Calculated properties

According to r2SCAN, Fe2RhIr (P4/mmm) has a real part of the dielectric function at 633 nm of 9.7 and an imaginary part of the dielectric function at 633 nm of 55. At the r2SCAN level, YNi₂Al₃ (P6/mmm) shows a real part of the dielectric function at 633 nm of -0.02 and an imaginary part of the dielectric function at 633 nm of 13. At the r2SCAN level, Sr₂ZrIr₄Ge₃ (P4̄m2) shows a real part of the dielectric function at 633 nm of 2.7 and an imaginary part of the dielectric function at 633 nm of 15. According to r2SCAN, Mn5Co (P4/mmm) has a real part of the dielectric function at 633 nm of 3.0 and an imaginary part of the dielectric function at 633 nm of 17. According to r2SCAN, Ba₂YB₁₈ (P4/mmm) has a real part of the dielectric function at 633 nm of 6.6 and an imaginary part of the dielectric function at 633 nm of 1.0. At the r2SCAN level, Mg₂Ag₃Zn (Cmmm) shows a real part of the dielectric function at 633 nm of -9.5 and an imaginary part of the dielectric function at 633 nm of 11. At the r2SCAN level, Cs₂Rb₄Au₂O (I4/mmm) shows a real part of the dielectric function at 633 nm of 0.88 and an imaginary part of the dielectric function at 633 nm of 0.24. At the r2SCAN level, Nb₂MoRh (P4/mmm) shows a real part of the dielectric function at 633 nm of -14 and an imaginary part of the dielectric function at 633 nm of 40. At the r2SCAN level, BaIn₂Al (Cmcm) shows a real part of the dielectric function at 633 nm of 0.54 and an imaginary part of the dielectric function at 633 nm of 28. At the r2SCAN level, CaPdAuSi₂ (I4̄m2) shows a real part of the dielectric function at 633 nm of -5.7 and an imaginary part of the dielectric function at 633 nm of 12. According to r2SCAN, ZrRh₄Sn₆ (I4̄2m) has a real part of the dielectric function at 633 nm of 13 and an imaginary part of the dielectric function at 633 nm of 17. At the r2SCAN level, Sc₂Fe₃Ir (P6₃/mmc) shows a real part of the dielectric function at 633 nm of -6.3 and an imaginary part of the dielectric function at 633 nm of 20. At the r2SCAN level, Ca₂Pd₅In (I4/mmm) shows a real part of the dielectric function at 633 nm of -2.2 and an imaginary part of the dielectric function at 633 nm of 20. According to r2SCAN, DyCu₂Si₂ (I4/mmm) has a real part of the dielectric function at 633 nm of -0.38 and an imaginary part of the dielectric function at 633 nm of 20. According to r2SCAN, ScCuAs₂ (P4/nmm) has a real part of the dielectric function at 633 nm of 3.4 and an imaginary part of the dielectric function at 633 nm of 18. At the r2SCAN level, CaAu2Zn2Ga2 (R-3m) shows a real part of the dielectric function at 633 nm of -8.8 and an imaginary part of the dielectric function at 633 nm of 10. According to r2SCAN, Sc₃Fe₇B₂ (R3̄m) has a real part of the dielectric function at 633 nm of -3.5 and an imaginary part of the dielectric function at 633 nm of 21. At the r2SCAN level, ThFe₄Al₈ (I4/mmm) shows a real part of the dielectric function at 633 nm of 3.6 and an imaginary part of the dielectric function at 633 nm of 25. At the r2SCAN level, WNi6Cu (P4/mmm) shows a real part of the dielectric function at 633 nm of -9.1 and an imaginary part of the dielectric function at 633 nm of 35. At the r²SCAN+rVV10 level, Ta₂PtSe₄S₂ (C2/m) shows a real part of the dielectric function at 633 nm of 10 and an imaginary part of the dielectric function at 633 nm of 5.6. At the r2SCAN level, Ba2MgAu3Zn4 (P-4m2) shows a real part of the dielectric function at 633 nm of -13 and an imaginary part of the dielectric function at 633 nm of 15. According to r2SCAN, Ni2RhPt (I-4m2) has a real part of the dielectric function at 633 nm of -20 and an imaginary part of the dielectric function at 633 nm of 31. At the r2SCAN level, Au₈In₂Al (Immm) shows a real part of the dielectric function at 633 nm of -14 and an imaginary part of the dielectric function at 633 nm of 18. According to r2SCAN, V₂WAl (P4/mmm) has a real part of the dielectric function at 633 nm of 6.5 and an imaginary part of the dielectric function at 633 nm of 35. According to r2SCAN, Pt9Sn2Sb (P4/mmm) has a real part of the dielectric function at 633 nm of 26 and an imaginary part of the dielectric function at 633 nm of 38. According to r2SCAN, La2RuRh3 (P63/mmc) has a real part of the dielectric function at 633 nm of 0.72 and an imaginary part of the dielectric function at 633 nm of 31. At the r2SCAN level, Sr3Tl5 (Cmcm) shows a real part of the dielectric function at 633 nm of -12 and an imaginary part of the dielectric function at 633 nm of 14. According to r2SCAN, YCo₂Sb₂ (I4/mmm) has a real part of the dielectric function at 633 nm of 4.3 and an imaginary part of the dielectric function at 633 nm of 15. At the r2SCAN level, Sr₄CdTl₃ (I4/mmm) shows a real part of the dielectric function at 633 nm of -8.9 and an imaginary part of the dielectric function at 633 nm of 7.5. According to r2SCAN, ScAu₂Zn₂ (P2₁/m) has a real part of the dielectric function at 633 nm of -9.3 and an imaginary part of the dielectric function at 633 nm of 22. At the r2SCAN level, Ba₂PdGa₅ (Cmcm) shows a real part of the dielectric function at 633 nm of -1.0 and an imaginary part of the dielectric function at 633 nm of 20. According to r2SCAN, Zr₄Pd₇Ga₆ (Im3̄m) has a real part of the dielectric function at 633 nm of 3.7 and an imaginary part of the dielectric function at 633 nm of 16.